Calculations on Sr$_2$CaBi$_2$ (Ibam) with r2SCAN shifted to the HSE06 gap + spin-orbit coupling yield a n$_a$(589 nm) of 3.87, a refractive index along the b axis at 589 nm of 3.59 and a n$_c$(589 nm) of 3.29.
With r2SCAN shifted to the HSE06 gap, we obtain for NaGdGe$_2$O$_6$ (C2/c) an index of refraction at 589 nm for light polarized 7° from the c-axis of 1.74, a refractive index along the b axis at 589 nm of 1.76 and a 589 nm index of refraction with vibration direction approximately normal to (100) of 1.77.
Calculations on Mg$_3$V$_2$O$_8$ (Cmce) with r2SCAN shifted to the HSE06 gap yield a n$_a$(589 nm) of 2.06, a refractive index along the b axis at 589 nm of 2.01 and a n$_c$(589 nm) of 2.03.
With r2SCAN shifted to the HSE06 gap, we obtain for monoclinic ordered Rb0.5K1.5MgSn (Pm) a n(589 nm) at 46° from the a axis of 3.91, an index of refraction at 589 nm for light polarized 33° from the c-axis of 2.38 and a refractive index along the b axis at 589 nm of 3.69.
With r2SCAN shifted to the HSE06 gap, we obtain for Cs2HfW3O12 (C2) a refractive index along the b axis at 589 nm of 2.04, a n$_a$(589 nm) of 2.10 and a refractive index along c* at a wavelength of 589 nm of 2.15.
With r2SCAN shifted to the HSE06 gap, we obtain for Mg$_2$Si$_5$N$_8$ (Cc) a refractive index along the b axis at 589 nm of 1.95, an index of refraction at 589 nm for light polarized 36° from the c-axis of 1.96 and a n(589 nm) at 15° from the a axis of 1.97.
With r2SCAN shifted to the HSE06 gap, we obtain for CaWON$_2$ (Pmc2$_1$) a n$_a$(589 nm) of 3.27, a refractive index along the b axis at 589 nm of 2.67 and a n$_c$(589 nm) of 2.72.
Calculations on tetragonal RbK2TaTe4 (rubidium potassium tantalum telluride) (No. 121) with r2SCAN+rVV10 shifted to the HSE06 gap yield a n$_o$(589 nm) of 2.91 and a n$_c$(589 nm) of 2.87.
Calculations on SrAl$_4$Te$_7$ (Pmn2$_1$) with r2SCAN+rVV10 shifted to the HSE06 gap yield a n$_a$(589 nm) of 2.90, a refractive index along the b axis at 589 nm of 2.79 and a n$_c$(589 nm) of 2.80.
With r2SCAN shifted to the HSE06 gap + spin-orbit coupling, we obtain for NaBi2PaS6 (R3) a n$_o$(589 nm) of 3.53 and a n$_c$(589 nm) of 3.47.
With r2SCAN+U shifted to the HSE06 gap, we obtain for SrGaUO$_5$ (C2/c) a n(589 nm) at 29° from the a axis of 1.90, a refractive index along the b axis at 589 nm of 1.92 and an index of refraction at 589 nm for light polarized 52° from the c-axis of 1.93.
Calculations on Cu$_2$HgI$_3$Br (Cm) with r2SCAN+rVV10 shifted to the HSE06 gap yield a n(589 nm) at 26° from the a axis of 2.53, an index of refraction at 589 nm for light polarized 59° from the c-axis of 2.74 and a refractive index along the b axis at 589 nm of 2.79.
Calculations on AgF$_3$ (Pnma) with r2SCAN shifted to the HSE06 gap yield a n$_a$(589 nm) of 5.00, a refractive index along the b axis at 589 nm of 4.91 and a n$_c$(589 nm) of 4.84.
Calculations on La3CmO4Cl4 (Pmm2) with r2SCAN shifted to the HSE06 gap yield a n$_a$(589 nm) of 2.01, a refractive index along the b axis at 589 nm of 2.01 and a n$_c$(589 nm) of 1.98.
Calculations on Tl$_3$NdPm$_2$Te$_6$ (C2/m) with r2SCAN+rVV10 shifted to the HSE06 gap yield a refractive index along the b axis at 589 nm of 3.53, a n$_a$(589 nm) of 3.53 and a refractive index along c* at a wavelength of 589 nm of 3.54.
With r2SCAN+rVV10 shifted to the HSE06 gap, we obtain for Fr$_3$HI$_2$ (P-3m1) a n$_o$(589 nm) of 1.78 and a n$_c$(589 nm) of 1.81.
With r2SCAN shifted to the HSE06 gap, we obtain for CaCu$_2$SiS$_4$ (I-42m) a n$_o$(589 nm) of 2.55 and a n$_c$(589 nm) of 2.46.
Calculations on Na$_2$HoWO$_4$(PO$_4$) (Ibca) with r2SCAN shifted to the HSE06 gap yield a n$_a$(589 nm) of 1.71, a refractive index along the b axis at 589 nm of 1.75 and a n$_c$(589 nm) of 1.72.
Calculations on Tl3Ho2PuS6 (C2/m) with r2SCAN+rVV10 shifted to the HSE06 gap yield a n(589 nm) at 28° from the a axis of 2.57, an index of refraction at 589 nm for light polarized 11° from the c-axis of 2.59 and a refractive index along the b axis at 589 nm of 2.59.
With r2SCAN+rVV10 shifted to the HSE06 gap, we obtain for K$_2$PmPuTe$_4$ (P2/m) a refractive index along c* at a wavelength of 589 nm of 2.47, a refractive index along the b axis at 589 nm of 2.86 and a n$_a$(589 nm) of 2.90.
Calculations on InP$_5$ (Pmc2$_1$) with r2SCAN+rVV10 shifted to the HSE06 gap yield a n$_a$(589 nm) of 4.91, a refractive index along the b axis at 589 nm of 4.73 and a n$_c$(589 nm) of 4.38.
Calculations on Ba$_2$CuO$_2$F (R-3m) with r2SCAN shifted to the HSE06 gap yield a n$_o$(589 nm) of 1.90 and a n$_c$(589 nm) of 1.81.
With r2SCAN+rVV10 shifted to the HSE06 gap, we obtain for C$_{10}$H$_{12}$O$_4$ (P2$_1$/c) an index of refraction at 589 nm for light polarized 12° from the c-axis of 1.55, a refractive index along the b axis at 589 nm of 1.61 and a n(589 nm) at 22° from the a axis of 1.72.
With r2SCAN+U shifted to the HSE06 gap, we obtain for FeTi$_4$(PO$_4$)$_6$ (P-1) an index of refraction at 589 nm for light polarized 24° from the c-axis of 1.93, a n(589 nm) at 32° from the a axis of 1.93 and a n (λ = 589 nm, E at 44° to b) of 1.94.
Calculations on CdSb2 (I4122) with r2SCAN+rVV10 shifted to the HSE06 gap yield a n$_o$(589 nm) of 5.86 and a n$_c$(589 nm) of 5.63.
Calculations on La$_2$Cd$_2$AsPO$_2$ (P4mm) with r2SCAN shifted to the HSE06 gap yield a n$_o$(589 nm) of 3.54 and a n$_c$(589 nm) of 3.28.
Calculations on SrCa$_2$Te$_3$ (Immm) with r2SCAN+rVV10 shifted to the HSE06 gap yield a n$_a$(589 nm) of 2.57, a refractive index along the b axis at 589 nm of 2.56 and a n$_c$(589 nm) of 2.57.
With r2SCAN+U shifted to the HSE06 gap, we obtain for InUBr$_5$ (C2/c) an index of refraction at 589 nm for light polarized 11° from the c-axis of 1.94, a refractive index along the b axis at 589 nm of 2.05 and a n(589 nm) at 35° from the a axis of 2.10.
Calculations on Na4SnO4 (P-1) with r2SCAN shifted to the HSE06 gap yield a n(589 nm) at 28° from the a axis of 1.69, a n (λ = 589 nm, E at 38° to b) of 1.69 and an index of refraction at 589 nm for light polarized 17° from the c-axis of 1.73.
Calculations on Ba$_4$BiSbO (I4mm) with r2SCAN shifted to the HSE06 gap + spin-orbit coupling yield a n$_o$(589 nm) of 3.49 and a n$_c$(589 nm) of 3.70.
Calculations on K2AuBr7 (I4/mmm) with r2SCAN+rVV10 shifted to the HSE06 gap yield a n$_o$(589 nm) of 3.55 and a n$_c$(589 nm) of 3.54.
Calculations on Rb$_2$CaNpTe$_4$ (P2/m) with r2SCAN+rVV10 shifted to the HSE06 gap yield an index of refraction at 589 nm for light polarized 50° from the c-axis of 2.44, a refractive index along the b axis at 589 nm of 2.76 and a n(589 nm) at 33° from the a axis of 2.98.